Within r2SCAN meta-GGA, gasparite-(La) (lanthanum arsenate) is found to have a 1D u$_{rms}$(La) at 298 K of 0.075 Å, a 1D u$_{rms}$(As) at 298 K of 0.070 Å and a 1D u$_{rms}$(O) at 298 K of 0.102 Å.

Ga$_3$Ru (P4$_2$/mnm) was studied in r2SCAN meta-GGA, where its 1D u$_{rms}$(Ru) at 298 K equals 0.057 Å and its 1D u$_{rms}$(Ga) at 298 K equals 0.092 Å.

ScAgSrSe$_2$S (Cmcm) was studied in r2SCAN meta-GGA, where its 1D u$_{rms}$(Ag) at 298 K equals 0.122 Å, its 1D u$_{rms}$(Sr) at 298 K equals 0.113 Å, its 1D u$_{rms}$(Sc) at 298 K equals 0.112 Å, its 1D u$_{rms}$(Se) at 298 K equals 0.100 Å and its 1D u$_{rms}$(S) at 298 K equals 0.105 Å.

W$_4$Gd$_2$O$_{15}$ (P2$_1$/c) was studied in r2SCAN meta-GGA, where its 1D u$_{rms}$(Gd) at 298 K equals 0.083 Å, its 1D u$_{rms}$(W) at 298 K equals 0.087 Å and its 1D u$_{rms}$(O) at 298 K equals 0.126 Å.

Within r2SCAN meta-GGA, orthorhombic copper germanide is found to have a 1D u$_{rms}$(Cu) at 298 K of 0.094 Å and a 1D u$_{rms}$(Ge) at 298 K of 0.082 Å.

FeB-type zirconium monogermanide was studied in r2SCAN meta-GGA, where its 1D u$_{rms}$(Zr) at 298 K equals 0.065 Å and its 1D u$_{rms}$(Ge) at 298 K equals 0.069 Å.

Within r2SCAN meta-GGA, Cu$_2$La$_2$O$_5$ (P4$_2$/m) is found to have a 1D u$_{rms}$(La) at 298 K of 0.071 Å, a 1D u$_{rms}$(Cu) at 298 K of 0.073 Å and a 1D u$_{rms}$(O) at 298 K of 0.083 Å.

BaDyCuTe3 (Cmcm) was studied in r2SCAN+rVV10, where its 1D u$_{rms}$(Ba) at 298 K equals 0.120 Å, its 1D u$_{rms}$(Dy) at 298 K equals 0.103 Å, its 1D u$_{rms}$(Cu) at 298 K equals 0.140 Å and its 1D u$_{rms}$(Te) at 298 K equals 0.103 Å.

La$_2$BaSe$_4$ (Pnma) was studied in r2SCAN+rVV10, where its 1D u$_{rms}$(Ba) at 298 K equals 0.103 Å, its 1D u$_{rms}$(La) at 298 K equals 0.095 Å and its 1D u$_{rms}$(Se) at 298 K equals 0.101 Å.

Within r2SCAN meta-GGA, La$_3$Ba$_2$Si$_3$O$_{12}$F (P6$_3$/m) is found to have a 1D u$_{rms}$(Ba) at 298 K of 0.085 Å, a 1D u$_{rms}$(La) at 298 K of 0.073 Å, a 1D u$_{rms}$(Si) at 298 K of 0.069 Å, a 1D u$_{rms}$(O) at 298 K of 0.096 Å and a 1D u$_{rms}$(F) at 298 K of 0.131 Å.

Within r2SCAN meta-GGA, MoVAlO$_7$ (Pnma) is found to have a 1D u$_{rms}$(Al) at 298 K of 0.074 Å, a 1D u$_{rms}$(V) at 298 K of 0.080 Å, a 1D u$_{rms}$(Mo) at 298 K of 0.070 Å and a 1D u$_{rms}$(O) at 298 K of 0.111 Å.

AgScP2S6 (P-31c) was studied in r2SCAN+rVV10, where its 1D u$_{rms}$(Ag) at 298 K equals 0.244 Å, its 1D u$_{rms}$(Sc) at 298 K equals 0.107 Å, its 1D u$_{rms}$(P) at 298 K equals 0.099 Å and its 1D u$_{rms}$(S) at 298 K equals 0.117 Å.